When Cd and Mg on each other's sites in D019 MgCd3 (P63/mmc) (charge: 0) is calculated with r2SCAN, the formation energy of a pair of neighbouring anti-site defects is 0.24 eV.
We ran r2SCAN on the Al–Ga antisite pair in beta-GaAlO₃ (charge: 0) and found that its formation energy of a pair of neighbouring anti-site defects is 0.15 eV.
We ran r2SCAN+rVV10 on the Fe–Se antisite pair in beta-FeSe (P4/nmm) (charge: 0) (remark: ends as another defect, in which an exchanged atom lies far from the site that it was given) and found that its formation energy of a pair of neighbouring anti-site defects is 5.45 eV.
When Pb and S on each other's sites in galena (PbS) (Fm-3m) (charge: 0) is calculated with r2SCAN+rVV10, the formation energy of a pair of neighbouring anti-site defects is 4.54 eV.
When the Rh–Si antisite pair in Er₂RhSi₃ (P6₃/mmc) (charge: 0) is calculated with r2SCAN, the formation energy of a pair of neighbouring anti-site defects is 1.48 eV.
When the Pr–Ru antisite pair in Pr₂Ru₂O₇ (Fd3̄m) (charge: 0) is calculated with r2SCAN, the formation energy of a pair of neighbouring anti-site defects is 3.05 eV.
We ran r2SCAN+U on Ca and Fe on each other's sites in Ca2Fe2O5 (Pnma) (charge: 0) and found that its formation energy of a pair of neighbouring anti-site defects is 2.31 eV.
When the Bi–Te antisite pair in Bi₂O₂Te (I4/mmm) (charge: 0) is calculated with r2SCAN, the formation energy of a pair of neighbouring anti-site defects is 2.97 eV.